Simulation summary

## tantalum phosphide [I4_1md, #109], under uniaxial strain of -3.6% in the [001] direction
PET-MAD-S 1.6 (machine-learned potential) results
E(ε) − E(0): 12.34 meV atom⁻¹
axial stress under uniaxial loading (tensile positive): -7.448 GPa

## Mo5Nb2Ta [I4/mmm, #139]
HISS results
atomic volume: 16.1 Å³ per atom

## TaTlBa2O6 [Fm-3m, #225], under uniaxial strain of -1.6% in the [001] direction
HSE06 results
density: 8.497 g/cm3
mean nearest-neighbour (NN) spacing: 2.192 Å
minimum first-shell distance around O: 1.966 Å
distance from O to its farthest first-shell neighbor: 2.244 Å
average lateral strain: 0.523 %

## CaGeF6 [R-3, #148]
HSE06 results
atomic volume: 16.2 Å³ per atom

## YTeF [P-6m2, #187]
r2SCAN results
density: 6.173 g/cm3
mean nearest-neighbour (NN) spacing: 2.651 Å
lattice constant a: 4.105 Å
c: 4.341 Å
average distance from the Te site to its 12 nearest neighbors: 3.214 Å

## ZrSrP2O8 [C2/m, #12]
SevenNet-l3i5 (machine-learned potential) results
bulk elastic modulus: 62 GPa

## Pt3Cd2Si [R-3m, #166]
HSE06 results
ΔE_f: -0.62 eV per atom

## In2Zn2ScLu3 [I4mm, #107]
PBEsol results
v_L (polycrystal): 3.714 km s⁻¹
transverse sound velocity v_t of the polycrystalline aggregate: 2.060 km s⁻¹
θ_D from elastic constants: 246.0 K

## Ti2ScN [Cmmm, #65]
PBEsol results
frequency of the lowest Γ-point optical mode (negative values denote imaginary frequencies): 206.3 cm-1
λ_e-ph: 0.346
electron mean free path λ (300 K): 4.511 nm

## In5P4Sb [I-4m2, #119], (001)-plane biaxial strain: -3%
r2SCAN results
E(ε) − E(0): 14.09 meV atom⁻¹
mean biaxial stress (tension positive): -2.827 GPa

## Al5P2Sb3 [I-4m2, #119]
HSEsol results
atomic volume: 25.0 Å³ per atom

## Nb2CaSrB8 [Immm, #71]
HSEsol results
calculated E_gap: 0.00 eV

## Mg5SSe4 [Immm, #71], [010] axis strained by +3.6%, remaining dimensions unchanged
HSE06 results
calculated E_gap: 2.60 eV

## MgTe2 [Pnnm]
HSE06 results
calculated min. direct gap: 1.506 eV

## AlAgZr [P-6m2, #187], under uniaxial strain of +1.5% in the [0001] direction
HSE06 results
atomic volume: 18.8 Å³ per atom

## Heusler Fe2MnSi, under uniaxial strain of +0.75% in the [001] direction
PET-OMat-S (machine-learned potential) results
remark: without LO-TO splitting
highest Γ-point phonon frequency: 339 cm-1

## NiCeO3 [R-3c, #167]
PBEsol results
atomic volume: 10.7 Å³ per atom

## RhNaBr6 [R-3, #148]
WC results
C33: 45.38 GPa
C44: 6.37 GPa
Poisson's ratio ν_H in the Hill approximation: 0.356
v_L (polycrystal): 2.643 km s⁻¹
transverse sound velocity v_t of the polycrystalline aggregate: 1.248 km s⁻¹
θ_D from elastic constants: 140.4 K

## Au3Ni [I4/mmm, #139]
PET-OMat-S (machine-learned potential) results
ΔE_f: 0.06 eV per atom

## Li3PSe3S [Cm, #8]
r2SCAN results
static ε_r: 7.3

## AlGaIn2SbAs2P [Cm, #8]
r2SCAN+D3(BJ) results
ΔE_f: -0.35 eV per atom

## GaZnRhIr [F-43m, #216]
vdW-DF2 results
average DOS within approximately ±0.2 eV of the Fermi level: 0.303 states/eV per atom
mean Fermi speed: 7.686 10⁵ m/s

## Hg3CdTeSSe2 [Amm2, #38]
r2SCAN results
remark: without LO-TO splitting
highest Γ-point phonon frequency: 228 cm-1

## ReMoSSe3 [P3m1]
rVV10 results
bulk elastic modulus: 47 GPa